Formula & Case & Method & Remark & Result \\
\hline
clean Si(111)-2×2 with adatoms & reaction Ga(CH3)3(g) → Ga(CH3)2* + CH3* (dissociative adsorption; Ga(CH3)2 goes to the Si rest atom and CH3 to the Si adatom) at an adatom and the nearest rest atom (bare Si and bare Si), 1.54 nm² cell & rev-vdW-DF2//r2SCAN+rVV10 & r2SCAN+rVV10 missed its lab check on barriers & activation barrier (from the adsorbed state) 0.19 eV; transition-state energy (relative to the separated reactants) -0.79 eV; reverse barrier 1.54 eV \\
Cu2O(100) with 5.6 bridging OH per nm² (a model of copper's native oxide) & reaction O-H* + CoCp2 → O-Co(C5H5)* + CpH (CoCp2 = bis(cyclopentadienyl)cobalt), 1.43 nm² cell & optB88-vdW//r2SCAN+rVV10 & r2SCAN+rVV10 missed its lab check on barriers; a spin crossing wasn't calculated & activation barrier (from the adsorbed state) 1.26 eV; transition-state energy (relative to the separated reactants) 0.46 eV \\
Mo (110), bare & reaction SiMe3(OMe) → C4H11OSi* + H* (by C-H scission; SiMe3(OMe) = methoxytrimethylsilane), 1.12 nm² cell & optB88-vdW//r2SCAN+rVV10 & r2SCAN+rVV10 missed its lab check on barriers & activation barrier (from the adsorbed state) 0.47 eV; transition-state energy (relative to the separated reactants) -0.44 eV \\
amorphous SiO2 with a free OH density of 1.4 nm⁻² & etch step (*O)3SiF + HF(g) + HF(g) → (*O)2SiF2 + *OH + HF(g) (HF breaking the Si-O back bond, with a second HF as the proton's relay), at the Si that starts bonded to F at 1.58, O at 1.63, O at 1.63 and O at 1.65 Å, whose 1.65 Å bond breaks, 1.45 nm² cell & RPBE//r2SCAN+rVV10 & r2SCAN+rVV10 missed its lab check on barriers; a lower adsorbed state, with the proton already passed, may exist; a lower path may exist; one patch of a glass that a learned potential made; one site of one small amorphous model; other bonds change too; the surface is metastable, as it has a lower form & activation barrier (from the adsorbed state) 0.92 eV; overall barrier (largest rise from any state to a later one, desorption included) 1.01 eV \\
clean Ge(001)-(2×1) apart from the reaction site & reaction Cl* + H* → HCl(g) (recombinative desorption) at the two atoms of one dimer (Ge-Cl and Ge-H), 2.56 nm² cell & RPBE//r2SCAN+rVV10 & r2SCAN+rVV10 missed its lab check on barriers & activation barrier 1.41 eV; reverse barrier (from the adsorbed products) 0.07 eV; overall barrier (largest rise from any state to a later one, desorption included) 1.41 eV \\
otherwise clean Si(001)-2×1 with one C atom replacing the atom at the nearest equivalent top site not bonded to the site & reaction SiH2* → SiH* + H* (decomposition of an adsorbed fragment; the group's H moves to a surface Si atom that is two bonds from its site) bridging the two atoms of one dimer (Si and Si), 2.36 nm² cell & rev-vdW-DF2//r2SCAN+rVV10 & r2SCAN+rVV10 missed its lab check on barriers; the path was followed in a higher electronic state & activation barrier 1.04 eV; reverse barrier 0.88 eV \\
(001)-(2×1) surface of Si with a Ge surface layer one atom thick, clean away from the reaction site & reaction GeH3* → GeH2* + H* (decomposition of an adsorbed fragment; the group's H moves to a surface Ge atom that is three or more bonds from its site, and its Ge atom bonds to a surface Ge atom that is two bonds from its site) at the two atoms of one dimer (Ge-GeH3 and Ge-H), 2.36 nm² cell & rev-vdW-DF2//r2SCAN+rVV10 & r2SCAN+rVV10 missed its lab check on barriers; a state with two lone dangling bonds may have a lower, spin-polarized form & activation barrier 1.04 eV; reverse barrier 0.79 eV \\
amorphous HfO2 with 6.7 OH/nm² & reaction O-H* + SiMe2(nBu)(NMe2) → O-SiMe2(nBu)* + HNMe2 (SiMe2(nBu)(NMe2) = butyl(dimethylamino)dimethylsilane), 1.19 nm² cell & rev-vdW-DF2//r2SCAN+rVV10 & r2SCAN+rVV10 missed its lab check on barriers; crowded by its periodic images; one patch of a glass that a learned potential made & activation barrier (from the adsorbed state) 0.92 eV \\
Cu (111), bare & reaction Hf(MeCp)2Me(OMe) → Hf(MeCp)2(OMe)* + Me* (Hf(MeCp)2Me(OMe) = methoxo(methyl)bis(methylcyclopentadienyl)hafnium), 1.48 nm² cell & optB88-vdW//r2SCAN+rVV10 & r2SCAN+rVV10 missed its lab check on barriers; from a constrained structure, not a true saddle & activation barrier (from the adsorbed state) 0.67 eV; transition-state energy (relative to the separated reactants) -0.40 eV \\
Ge(001)-2x1:H & reaction H* + H* → H2(g) (recombinative desorption) at the two atoms of one dimer (Ge-H and Sn-H), 2.56 nm² cell & HSE06-D3(BJ)//r2SCAN+rVV10 with a ωB97M-V cluster correction & r2SCAN+rVV10 missed its lab check on barriers; a higher saddle may lie on the way; the surface rearranged as it relaxed & activation barrier 2.08 eV; reverse barrier (from the adsorbed products) 1.01 eV \\
Ir(111) with 1.0×10¹⁴ O/cm² on its terrace & etch step *IrO2 + *O → IrO3(g) (the Ir is an adatom, and takes O from the terrace), 1.02 nm² cell & RPBE//r2SCAN+rVV10 & not checked against measurements; a higher saddle may lie on the way & activation barrier 1.04 eV; reverse barrier (from the adsorbed products) 0.13 eV \\
amorphous Ta2O5 with 4.7 OH/nm² & reaction HfCp2Me2 → Hf(C5H5)2Me* + Me* (HfCp2Me2 = bis(cyclopentadienyl)dimethylhafnium), 1.27 nm² cell & rev-vdW-DF2//r2SCAN+rVV10 & r2SCAN+rVV10 missed its lab check on barriers; one patch of a glass that a learned potential made; the slab has a lower form & activation barrier (from the adsorbed state) 0.72 eV; transition-state energy (relative to the separated reactants) -0.43 eV \\